[DFT-r2SCAN] cubic ScTiFe4 (F-43m) (remark: doubtful): a = 6.948 Å, calculated density = 6.261 g/cc, mean NN distance = 2.597 Å, average nearest-neighbor distance around Fe (CN = 6) = 2.457 Å
[DFT (LDA)] trigonal CsLaPbF6 (P3): mean high-frequency relative permittivity = 3.008, long-wavelength index of refraction (isotropic average) = 1.734, birefringence n_∥ − n_⊥ relative to the optic axis = 0.023
[DFT-r2SCAN] tetragonal ordered Sn0.5Ge0.5O2 (I-4m2), -1% (001) biaxial strain: strain perpendicular to the (001) plane = 1.115 %
[DFT-r2SCAN] cubic Rb2SiH6 (Fm-3m): static dielectric constant κ = 5
[DFT (LDA)] tetragonal ordered MgGe0.5Sn0.5 (I4/mmm): cell volume per atom = 21 Å^3/atom
[DFT-HSE06] monoclinic In3GaAs2Sb2 (Cm): E_form = -0.3 eV atom⁻¹
[PET-OMAD-S (machine-learned potential)] Pb2SSe (C2/m), -2% biaxial strain in the (001) plane: frequency of the lowest Γ-point optical mode (negative values denote imaginary frequencies) = 41.33 cm⁻¹
[LAK] monoclinic Ba2CaNbO6 (C2/m), uniaxial strain ε = -4.5% along [100]: N(E) within ~0.2 eV of E_F = 0.926 states/eV per atom